Relaxed structures from a DFT study of Zn on Hf's site near the interface of amorphous HfO2 on amorphous In3GaZn2O8

They can include metastable forms and reference structures, such as a clean host or a free molecule. Learned potentials proposed many of the starting structures, and made any amorphous part.

A periodic cell (Ga20Hf79In60O320Zn41, charge -2), relaxed in HSE06:
520
Lattice="11 11 0 -11 11 0 0 0 26.6804" pbc="T T T"
O -5.794 14.354 0.061
O 4.343 5.891 0.339
In 1.704 9.276 0.271
O 4.353 16.766 0.327
In 1.724 20.253 0.27
O -5.926 10.97 0.502
O 5.042 11.081 0.551
Ga 0.856 4.098 0.744
O -7.523 8.277 0.715
O 3.466 8.34 0.733
Ga 0.795 15.07 0.745
In -1.337 1.837 0.949
O -0.478 5.409 0.927
In -1.364 12.834 0.938
O -0.5 16.424 0.946
O 0.399 7.811 1.134
Zn -5.976 12.774 1.129
Zn 5.059 12.932 1.117
O 0.39 18.821 1.122
O -3.964 5.308 1.428
Zn -4.092 7.393 1.402
Zn 6.917 7.434 1.408
O -3.927 16.367 1.367
O -3.571 9.693 1.468
O 7.439 9.696 1.453
O -2.146 7.357 1.589
O -2.142 18.393 1.671
In -1.395 9.415 1.784
In -1.38 20.407 1.789
O 0.614 2.611 1.908
O 0.694 10.243 1.915
In -9.104 11.947 1.935
In 1.911 11.972 1.915
O 1.934 16.083 1.947
O 0.7 21.235 1.904
O 1.949 5.09 1.966
In -6.135 9.498 1.96
In 4.852 9.554 1.952
O 0.624 13.623 1.983
Zn -5.23 15.113 1.981
In 3.653 6.584 2.128
In 3.645 17.524 2.095
Zn 7.215 11.445 2.248
In -2.099 5.276 2.35
Zn -3.782 11.437 2.297
Ga 0.729 6.474 2.403
O 3.57 13.179 2.447
In -2.123 16.275 2.374
Ga 0.707 17.464 2.38
O -1.761 11.428 2.472
O 9.241 11.43 2.479
O -7.459 13.13 2.466
O -4.573 13.272 2.473
O 6.459 13.315 2.511
Zn 5.936 15.157 2.465
O -1.811 3.221 2.781
O -5.619 7.61 2.755
O 5.385 7.667 2.763
O -1.846 14.222 2.796
O -7.884 10.391 2.917
O 3.109 10.439 2.934
Zn 3.067 3.842 3.262
O 4.656 5.031 3.321
O 2.098 7.386 3.283
Zn 2.985 14.841 3.251
O 2.102 18.357 3.26
O 5.774 10.74 3.543
O 4.591 16.046 3.456
O -5.244 10.693 3.552
O -0.506 5.979 3.663
In 1.513 9.287 3.689
O -0.498 16.97 3.672
In 1.524 20.248 3.689
Zn 4.206 11.867 3.849
O -0.771 9.121 3.887
Zn -6.805 11.824 3.861
Zn -3.332 13.501 3.935
O -0.732 20.124 3.899
In 0.021 3.375 3.998
Zn 7.777 13.438 3.966
In -0.014 14.368 4.008
O -3.108 5.632 4.241
O 0.654 1.303 4.32
O 0.633 12.294 4.344
O -3.092 16.642 4.269
In -1.092 11.149 4.512
In 9.936 11.137 4.514
In 5.791 6.53 4.603
In -1.773 18.407 4.639
O 1.874 4.006 4.743
In -5.252 6.584 4.661
In -1.784 7.404 4.652
O 1.843 14.997 4.767
O -3.743 8.098 4.887
O 7.267 8.097 4.871
O -3.029 11.695 4.928
O 8.004 11.684 4.948
In -4.382 9.945 5.321
In 6.612 9.934 5.301
O -7.543 12.302 5.523
O 3.449 12.317 5.514
O -1.188 3.687 5.641
O 3.825 6.891 5.646
O -9.169 9.308 5.746
O 1.826 9.298 5.741
O -3.935 14.107 5.696
O 7.068 14.099 5.683
O -1.191 14.697 5.667
O 3.813 17.912 5.681
Ga -2.907 4.658 5.849
Ga -2.901 15.66 5.867
In 2.598 5.262 6.218
In 2.59 16.261 6.215
O -4.691 5.515 6.349
O -6.271 9.705 6.34
O 4.719 9.704 6.311
In -9.486 12.095 6.258
In 1.504 12.106 6.259
O -4.698 16.516 6.347
O -1.113 7.897 6.544
Ga -7.668 8.473 6.518
Ga 3.337 8.453 6.487
O -0.388 11.013 6.534
O 10.63 11.015 6.531
O -1.112 18.896 6.544
Ga -6.752 11.4 6.931
Ga 4.24 11.396 6.907
In -3.381 12.429 6.933
In 7.61 12.419 6.945
Zn -5.495 14.601 6.875
Zn 5.503 14.596 6.868
Zn 0.291 9.159 6.963
Zn 0.29 20.154 6.966
O -3.573 10.366 7.205
O 7.409 10.357 7.197
O -5.44 12.572 7.405
O 5.55 12.569 7.395
O 3.825 4.252 7.496
O -2.2 5.29 7.461
O 1.015 5.49 7.484
O 3.831 15.263 7.491
O -2.21 16.291 7.487
O 1.018 16.495 7.496
In -0.432 3.953 7.662
In -0.43 14.958 7.675
O 0.837 2.228 7.922
Ga -1.86 7.025 7.935
O -8.277 11.273 7.927
O 2.722 11.273 7.915
O 0.835 13.229 7.929
Ga -1.86 18.028 7.937
O -1.935 2.294 8.067
O -1.937 13.297 8.075
Zn -4.64 6.045 8.168
O 2.81 8.092 8.225
Zn -4.644 17.051 8.163
O 2.808 19.099 8.25
In -0.716 11.56 8.568
In 10.29 11.562 8.568
O -3.469 7.544 8.736
O 7.529 7.546 8.739
O -4.675 15.077 8.816
O 6.327 15.074 8.81
O 0.465 9.745 8.858
O 0.462 20.745 8.861
Zn 1.472 6.707 8.969
Zn 1.468 17.709 8.98
In 7.021 9.648 9.08
In -3.975 9.654 9.085
O -0.599 7 9.284
O -0.602 18.005 9.29
Zn -5.577 12.32 9.418
Zn 5.414 12.312 9.406
Zn -8.874 12.91 9.356
Zn 2.125 12.907 9.358
In 4.299 4.454 9.54
In -8.399 9.767 9.531
In 2.608 9.763 9.515
In 4.297 15.456 9.536
O -5.984 10.387 9.575
O 5.012 10.381 9.572
In -2.986 3.343 9.743
O -1.973 10.027 9.736
O 9.024 10.028 9.733
O -3.714 12.246 9.742
O 7.281 12.245 9.728
In -2.985 14.347 9.748
O -0.974 4.215 9.787
O -5.738 6.408 9.828
O 5.261 6.411 9.828
O -0.969 15.217 9.797
O -7.022 13.444 9.89
O 3.979 13.446 9.886
O 2.654 5.637 10.242
Ga -0.506 8.783 10.249
O 2.655 16.639 10.249
Ga -0.511 19.784 10.256
O -0.589 1.18 10.521
O -0.583 12.182 10.519
O 1.32 8.018 10.697
O -8.695 11.428 10.745
O 2.313 11.424 10.737
O 1.318 19.021 10.708
Ga -1.21 5.884 10.771
Ga -1.209 16.886 10.779
In -4.003 7.039 10.982
In 6.996 7.04 10.981
In 3.768 7.159 11.139
In 3.77 18.162 11.138
O 1.638 2.945 11.18
O -3 5.251 11.162
O -4.363 9.055 11.156
O 6.641 9.059 11.156
O 1.644 13.944 11.186
O -3 16.253 11.167
O -1.846 7.643 11.319
In -2.481 11.569 11.257
In 8.508 11.565 11.252
O -1.848 18.646 11.326
O -7.43 9.131 11.53
O 3.569 9.128 11.525
Ga -5.841 10.117 11.538
Ga 5.157 10.114 11.537
In -0.4 3.01 11.583
In -0.395 14.011 11.585
O -2.496 2.691 11.766
Zn 0.754 11.365 11.841
O -2.489 13.694 11.772
Zn -10.254 11.367 11.85
In -7.449 12.904 11.923
In 3.559 12.904 11.919
O 4.037 4.052 12.11
In 2.023 4.762 12.1
O -0.207 9.668 12.072
O 4.039 15.052 12.114
In 2.026 15.764 12.107
O -0.21 20.669 12.08
O -0.135 5.213 12.158
O -5.586 11.873 12.222
O 5.419 11.868 12.222
O -0.13 16.218 12.165
O -5.596 6.735 12.545
O 5.405 6.736 12.547
In 1.312 8.304 12.771
In 1.313 19.305 12.781
Zn -2.965 4.195 12.904
Zn -2.965 15.195 12.911
O -2.943 10.682 13.028
O 8.063 10.69 13.034
O 2.593 6.577 13.143
In -1.887 8.781 13.075
In -1.887 19.78 13.084
O -0.18 1.5 13.158
O -0.171 12.496 13.152
O 2.598 17.581 13.156
Ga 4.965 5.083 13.274
Ga 4.965 16.086 13.277
O -8.389 11.999 13.563
O 2.622 11.995 13.557
O 5.206 9.843 13.67
O -5.798 9.851 13.67
O -0.308 7.473 13.845
O -4.618 15.088 13.81
O 6.383 15.085 13.805
O 1.223 3.914 13.942
O 1.232 14.921 13.95
O -0.307 18.476 13.852
Zn -5.131 8.043 13.98
Zn 5.866 8.034 13.991
O -3.273 7.729 14.095
O 7.728 7.739 14.114
Hf -4.648 11.419 14.217
Hf 6.357 11.406 14.222
Zn -7.628 10.365 14.338
Zn 3.374 10.359 14.33
O -1.809 4.577 14.412
Hf -0.036 5.563 14.364
O -1.804 15.575 14.413
Hf -0.034 16.566 14.374
O -8.764 8.762 14.635
O 2.241 8.76 14.616
Hf 1.187 2.019 14.693
Zn -1.206 11.721 14.705
Zn 9.784 11.721 14.702
Hf 1.197 13.018 14.683
O 4.305 5.302 15.003
O 4.314 16.301 15.011
O -5.798 12.923 15.103
O 5.212 12.919 15.105
Hf 3.121 7.002 15.339
Hf 3.127 18.001 15.346
O -10.51 10.943 15.392
O 0.496 10.939 15.389
O -2.93 11.472 15.382
O 8.071 11.452 15.399
Zn -2.713 6.718 15.579
O -0.544 13.434 15.65
Zn -2.718 17.719 15.594
O -0.562 2.432 15.662
O -6.11 7.978 15.671
O 4.886 7.973 15.682
O 1.478 5.901 15.798
Hf -5.191 14.909 15.79
Hf 5.82 14.893 15.782
O 1.481 16.915 15.813
O -0.995 5.945 16.241
O -5.135 10.768 16.186
O 5.86 10.76 16.187
O -8.548 13.37 16.237
O 2.471 13.365 16.225
O -0.997 16.949 16.242
O -7.882 10.718 16.29
O 3.123 10.706 16.284
Hf -1.742 3.861 16.442
O -4.05 5.448 16.387
O -3.528 13.821 16.38
O 7.483 13.81 16.395
Hf -1.739 14.849 16.438
O -4.077 16.472 16.393
Hf -9.631 9.74 16.694
Hf 1.372 9.733 16.693
Hf -6.657 12.212 16.863
Hf 4.337 12.203 16.857
O -3.362 7.938 17.064
O 7.641 7.944 17.083
O 2.448 7.828 17.22
Hf -5.191 8.935 17.205
Hf 5.808 8.934 17.215
O 2.475 18.84 17.249
Hf -3.219 11.933 17.314
Hf 7.789 11.922 17.33
O -6.361 14.389 17.341
O 4.651 14.399 17.343
O -0.214 8.291 17.38
O -0.212 19.294 17.396
O 0.151 4.117 17.592
Hf 0.651 6.417 17.631
O 0.152 15.129 17.58
O -1.544 10.698 17.664
O 9.469 10.696 17.683
Hf 0.64 17.415 17.651
Hf 2.039 3.324 17.919
Hf 2.033 14.329 17.9
O -1.748 2.095 18.245
O -2.354 4.67 18.215
O -1.74 13.114 18.178
O -2.36 15.679 18.195
Hf -1.96 8.819 18.348
O -5.046 12.284 18.336
O 5.944 12.28 18.328
Hf -3.915 6.028 18.352
O -5.691 7.395 18.431
Hf -3.904 17.033 18.367
Hf -1.961 19.814 18.374
O 5.308 7.414 18.456
O -6.504 9.903 18.524
O 4.498 9.913 18.53
O -3.785 10.025 18.52
O 7.217 10.036 18.532
O -9.711 10.686 18.477
O 1.289 10.679 18.47
O 2.188 5.201 18.702
O -7.632 12.882 18.687
O 3.368 12.895 18.682
O 2.187 16.196 18.705
O 0.908 2.152 19.131
O 0.915 13.147 19.094
Hf -0.505 0.581 19.238
Hf -0.508 11.593 19.208
O -5.046 15.828 19.296
O 5.982 15.814 19.323
Hf -0.931 3.695 19.437
Hf -7.376 8.155 19.41
Hf -0.941 14.705 19.427
O -0.298 5.9 19.497
O -2.652 7.197 19.499
Hf 3.652 8.178 19.458
Hf -5.742 14.011 19.484
Hf 5.234 14.005 19.456
O -0.304 16.891 19.503
O -2.641 18.199 19.521
O 1.542 7.754 19.765
O 1.519 18.738 19.755
O -0.977 9.493 19.986
Hf -5.106 10.694 20.035
Hf 5.886 10.726 20.038
O -0.977 20.522 20.011
Hf -8.49 11.694 20.113
Hf 2.475 11.727 20.121
O -4.167 13.507 20.544
O 6.822 13.451 20.513
Hf 1.548 5.808 20.639
O -1.171 12.968 20.62
Hf 1.526 16.784 20.644
O -1.153 1.962 20.706
O -2.276 4.511 20.729
O 3.64 6.566 20.679
O -8.278 9.729 20.746
O -6.468 12.046 20.734
O 4.503 12.06 20.736
O -2.296 15.518 20.699
O 3.633 17.564 20.654
O 2.71 9.765 20.773
O -5.935 9.024 20.902
O 5.053 9.054 20.92
O 0.501 4.014 21.027
O -10.351 11.205 21.009
O 0.606 11.208 20.993
O 0.471 15.006 21.028
Hf -1.686 6.354 21.141
O 4.285 14.704 21.147
Hf 0.703 9.104 21.197
O -6.714 14.706 21.171
Hf -1.694 17.334 21.203
Hf 0.716 20.085 21.203
O -3.681 10.628 21.38
O 7.314 10.66 21.381
O -8.681 12.94 21.731
O 2.263 12.939 21.747
O 0.119 6.991 21.872
O 0.121 18.002 21.878
Hf 7.485 14.501 22
Hf 0.341 2.168 22.081
O -2.947 7.612 22.099
Hf 0.222 13.157 22.133
Hf -3.439 14.516 22.055
O -2.943 18.649 22.099
Hf 4.388 16.506 22.237
Hf 4.397 5.502 22.274
O -4.587 5.22 22.387
O -4.606 16.238 22.39
O 2.251 5.638 22.546
O 2.258 16.652 22.537
Hf -7.1 9.136 22.605
Hf 3.884 9.182 22.63
Hf -2.787 9.525 22.673
Hf 8.22 9.56 22.669
Hf -6.806 13.171 22.676
Hf 4.121 13.171 22.666
O 1.955 8.58 22.834
O -0.772 9.392 22.784
O 1.967 19.567 22.822
O -0.76 20.427 22.809
O -2.13 5.371 23.073
O -6.793 11.035 23.111
O 4.21 11.076 23.14
O -2.08 13.386 23.091
O -2.175 16.379 23.074
O -2.109 2.638 23.281
O -6.206 7.369 23.266
O 4.757 7.413 23.282
O -4.799 13.386 23.267
O 6.192 13.382 23.259
O 4.037 15.067 23.638
O 0.626 0.708 23.725
O 4.056 4.057 23.685
O 0.599 11.653 23.717
O 0.433 3.268 23.814
Hf -3.724 6.592 23.803
Hf 1.362 6.874 23.833
O 0.485 14.228 23.813
Hf -3.71 17.603 23.778
Hf 1.33 17.865 23.844
O 7.252 8.707 24.234
O -3.74 8.642 24.257
O -2.373 10.843 24.28
O 8.632 10.947 24.252
Zn -1.165 15.231 24.515
Hf -1.275 4.23 24.554
Hf -3.364 12.735 24.61
O -7.748 12.827 24.578
O 3.22 12.864 24.587
Hf -0.469 10.239 24.691
Hf 7.535 12.729 24.679
Hf -0.462 21.276 24.697
O -7.23 9.195 24.836
O -0.054 5.92 24.913
O 3.733 9.253 24.856
O -4.847 11.241 24.928
O -0.109 17 24.91
O -5.223 5.82 25.001
O 5.74 5.828 24.996
O 6.145 11.226 24.961
O 2.822 6.334 25.057
O 2.814 17.303 25.053
Hf -6.845 11.108 25.245
Hf 1.133 12.945 25.241
O 0.637 19.566 25.235
Hf 1.207 1.936 25.257
O 0.595 8.498 25.254
Hf 4.133 11.165 25.292
O -2.955 14.549 25.301
O -2.95 3.528 25.493
O -2.564 6.258 25.478
Hf -6.496 7.389 25.591
Hf 4.504 7.451 25.587
Hf 3.826 15.332 25.607
O -2.71 17.498 25.562
Hf 3.909 4.42 25.658
Hf -3.697 9.935 26.065
Hf 7.328 9.912 26.056
O -0.114 0.612 26.195
O -0.384 3.151 26.207
O -1.701 9.137 26.231
O -0.139 11.54 26.191
Zn -3.949 15.871 26.19
O -1.669 20.193 26.217
O 2.187 3.567 26.257
Zn -4.255 4.687 26.309
O -0.376 14.095 26.262
O 2.177 14.501 26.321
Hf -0.963 7.124 26.368
O 5.278 14.198 26.384
Hf -0.98 18.102 26.354
O -8.587 11.307 26.517
O 2.395 11.305 26.534
O -4.949 8.313 26.558
O 6.031 8.373 26.56
O -3.018 11.974 26.596
O 7.972 11.993 26.634
